Simulation summary

| crystal | system | functional | remark | result |
|---|---|---|---|---|
| gas-phase reaction LaCp2(OEt) → LaCp2 + OEt | - | PBE0-D3(BJ) | not checked against measurements | molar reaction entropy Δ_rS_m at 298 K and 1 bar 176 J/(mol K) |
| gas-phase ligand transfer Pt(CH3)2(1,5-cod) + GeH4 → PtH(CH3)(1,5-cod) + GeH3CH3 | cod: 1,5-cyclooctadiene | ωB97X-D3(BJ) | - | reaction entropy change ΔS at 298 K and a pressure of 1 bar 26.4 J/(mol K); ZPE contribution to the enthalpy of reaction 2.8 kJ mol⁻¹ |
| gas-phase formation of WH2F4 and SiH3F from WHF5 and SiH4 via ligand exchange | - | ωB97X-D3(BJ) | - | reaction entropy change ΔS at 298 K and a pressure of 1 bar 4.6 J/(mol K); ZPE contribution to the enthalpy of reaction 5.8 kJ mol⁻¹ |
| gas-phase reaction MoHCl3 + H2 → MoH2Cl2 + HCl | - | ωB97X-D3(BJ) | - | reaction entropy change ΔS at 298 K and a pressure of 1 bar 30.7 J/(mol K); ZPE contribution to the enthalpy of reaction 3.5 kJ mol⁻¹ |
| gas-phase reaction ReF6 + HI → ReF5I + HF | - | ωB97X-D3(BJ) | - | reaction entropy change ΔS at 298 K and a pressure of 1 bar 1.5 J/(mol K); ZPE contribution to the enthalpy of reaction 8.2 kJ mol⁻¹ |
| gas-phase formation of Ti(CH3)F3 and In(CH3)2F from TiF4 and In(CH3)3 via ligand exchange | - | ωB97X-D3(BJ) | - | reaction entropy change ΔS at 298 K and a pressure of 1 bar 9.9 J/(mol K); ZPE contribution to the enthalpy of reaction -0.7 kJ mol⁻¹ |
| gas-phase reaction MoO2(acac)2 + C6H5OH → MoO(OC6H5)(acac)2(OH) | second reactant: a molecular model of a phenolic hydroxyl; surface modeled: an oxidised carbon mask, or a resist; acac: acetylacetonate | ωB97X-D3(BJ) (ωB97X-V for some structures) | - | reaction entropy change ΔS at 298 K and a pressure of 1 bar -191.1 J/(mol K); ZPE contribution to the enthalpy of reaction -0.6 kJ mol⁻¹ |
| gas-phase reaction Sc(Me-amd)3 → Sc(CH3NC(CH3)NCH2)(Me-amd)2 + H | Me-amd: N,N'-dimethylacetamidinate | PBE0-D3(BJ) | not checked against measurements | ΔrS at 298 K, 1 bar 117 J/(mol K) |
| the gas-phase reaction Ru(tmm)(CO)2 + C6H5OH → RuH(OC6H5)(tmm)(CO)2 | second reactant: a molecular model of a phenolic hydroxyl; surface modeled: an oxidised carbon mask, or a resist; tmm: trimethylenemethane | ωB97X-D3(BJ) | a species has a lower, rearranged form; a species is a high-lying triplet, not what would really form | reaction entropy change ΔS at 298 K and a pressure of 1 bar -151.1 J/(mol K); ZPE contribution to the enthalpy of reaction -15.9 kJ mol⁻¹ |